Calculated properties

Calculations on a C atom (bonded to H and 2 C) of intact adsorbed acetylacetone (enol) on Al(111) (clean surface) (at a coverage of 0.91/nm²) with RPBE ΔSCF on r²SCAN+rVV10 geometries (remark: not checked against measurements) yield a core-level C 1s binding-energy shift (relative to C bonded to H and 2 C in gaseous Hacac, after adding the adsorbate-free surface's work function) of -2.01 eV. Calculations on Ag2SrGe2 (I4/mmm, tetragonal) (orientation-averaged, single crystal, diffuse surface scattering (p = 0)) with PBEsol + a Boltzmann size-effect model (remark: not checked against measurements; its bulk resistivity comes from a calculation that missed its lab check) yield a ρ_film (5 nm, 295 K) of 27.3 micro-ohm cm, a ρ_film (10 nm, 295 K) of 20.2 micro-ohm cm, a ρ_film (20 nm, 295 K) of 16.3 micro-ohm cm and a ρ_film (50 nm, 295 K) of 14.0 micro-ohm cm. With BEEF-vdW on rescaled rev-vdW-DF2 geometries, we obtain for outward diffusion of N at the Si-terminated MnP-type RhSi(011) surface (axes b < a < c, 1.3 N atoms/nm², from its most stable site up to 2.15 Å deep to that on the surface) (remark: not checked against measurements) an effective barrier for the overall process, ZPE not included of 0.55 eV. With optB88-vdW//rev-vdW-DF2, we obtain for HCl* + O* → OH* + Cl* on NiSi (111), mixed Ni–Si terminated surface (remark: the same calculation in rev-vdW-DF2 missed its lab check) an ETS − EIS, with the reactants adsorbed separately as the initial state of 0.02 eV. Calculations on an adlayer of HCOO on Rh(111) (1.01 nm² cell) with rev-vdW-DF2 yield a coverage-dependent average formation energy per adsorbate, θ = 8.9 nm⁻², relative to H2O, CH4 and H2 in the gas phase of 1.50 eV and a coverage-dependent average formation energy per adsorbate, θ = 9.9 nm⁻², relative to H2O, CH4 and H2 in the gas phase of 1.81 eV. With CCSD(T) with measured sublimation enthalpies, we obtain for the reaction Ru(C2H5)Cp(CO)2(g) + 7 HCOOH(g) → Ru(s) + 16 CO(g) + 12 H2(g) a 298 K reaction enthalpy of 11.06 eV. Calculations on a surface Al atom (bonded to 3 O, and to Cl of the adsorbate; 0.4 Å above the adsorbate-free surface's top heavy atom; one of 3 alike) beside intact adsorbed ZrCl4 on bare, unpassivated (0001) surface of the α polymorph of Al2O3 (at a coverage of 0.73/nm²) with r²SCAN ΔSCF on r²SCAN+rVV10 geometries (remark: its lab check passed, but had no case like this; its calibration, in a metal, may not carry over) yield an EB(Al 2p3/2) (adsorbate-free surface E_vac = 0, calibrated to one experimental line) of 79.10 eV. With r2SCAN, we obtain for a (31-42) twin boundary in MoP with the WC structure (remark: not checked against measurements) an ideal work of separation referenced to relaxed pristine surfaces of 2.82 J m-2 and a bulk cleavage energy on the grain boundary planes of 4.72 J m-2.